## RuAl(110)/FE-Hf<sub>0.5</sub>Zr<sub>0.5</sub>O<sub>2</sub>(001) (Pca2_1)/RuAl(110) junction at zero bias (short circuit), 8 cation planes thick, ordered alloy, CsCl-type RuAl strained to fit the film, abrupt single-domain model, polarization counted from cubic fluorite, with 1/2 O added and 1/2 H added for each outermost cation at its top interface, polarized toward the top interface, at the interface that the polarization points toward
r2SCAN+rVV10 results
remark: not checked against measurements
number of contacts per unit area between film H and electrode Ru atoms: 3.8 per nm²
min. contact length (film H to electrode Ru): 1.63 Å
average contact length d<sub>avg</sub> from hydrogen in the film to ruthenium in the electrode: 1.66 Å
number of contacts per unit area between film O and electrode Al atoms: 7.6 per nm²
min. contact length (film O to electrode Al): 1.80 Å
average contact length d<sub>avg</sub> from oxygen in the film to aluminum in the electrode: 1.85 Å

## β-Si<sub>3</sub>N<sub>4</sub>(0001) terminated with 6.0 NH<sub>2</sub> and 6.0 NH groups per nm², reaction Ta-N-H* + BCl3 → Ta-N-BCl2* + HCl (next cycle's ligand exchange; following N-H* + TaCl5 → N-TaCl4* + HCl and then N-TaCl4* + NH3 → N-TaCl3(NH2)* + HCl and then N-TaCl3(NH2)* + NH3 → N-TaCl2(NH2)2* + HCl and then N-TaCl2(NH2)2* + NH3 → N-TaCl(NH2)3* + HCl and then N-TaCl(NH2)3* + NH3 → N-Ta(NH2)4* + HCl; the grafted Ta is bonded to one NH of the surface), 1.50 nm² cell
rev-vdW-DF2//r2SCAN+rVV10 results
remark: r2SCAN+rVV10 missed its lab check on barriers
energy barrier relative to the adsorbed reactants: 0.91 eV
energy of the activated complex with the isolated reactants taken as zero: -1.09 eV
activation energy of the back reaction from an intermediate: 0.77 eV
overall E<sub>a</sub> (max. rise from any state to a later state, incl. desorption): 1.44 eV

## non-crystalline In–Ga–Zn oxide with [In]:[Ga]:[Zn] = 1:4:1, O atom (bonded to 2 In, 1 Ga and 1 Zn; 3.56 Å from the defect) at an O vacancy (charge 0; the missing O was bonded to 3 Ga; nearest metals Ga at 1.5 Å, Ga at 1.7 Å, Ga at 2.5 Å, Ga at 3.3 Å and Ga at 3.5 Å)
r²SCAN results
remark: not checked against measurements; a learned potential made the glass; with the core hole its sign may differ
O 1s binding energy shift in the initial-state approximation, relative to the O mean in the pristine film: 0.29 eV
ΔE<sub>B</sub>(O 1s, initial state) with respect to the same site in the defect-free cell: -0.01 eV

## N on O's site near the interface of amorphous HfO2 on amorphous InGa3Zn2O8, 0.1 Å into the amorphous InGa3Zn2O8 from interface 1, at a site bonded to 2 Hf + 1 In
HSE results
remark: one site in one model; one charge is only metastable; the glass itself may hold the carrier; includes a wider rearrangement of the stack; not converged with the cell's size; this method missed its lab check; includes rebonding
E − E<sub>V</sub> of amorphous InGa<sub>3</sub>Zn<sub>2</sub>O<sub>8</sub> for the vertical +3 → +2 transition: 3.92 eV
reorganisation energy released in charge state +2 after vertical charge transition from +3: 1.00 eV
E − E<sub>V</sub> of amorphous InGa<sub>3</sub>Zn<sub>2</sub>O<sub>8</sub> for the vertical +2 → +3 transition: 1.44 eV
reorganisation energy released in charge state +3 after vertical charge transition from +2: 1.49 eV
ΔQ = (Σ m<sub>i</sub> ΔR_i²)^½ between charge states +3 and +2: 4.9 amu^½ Å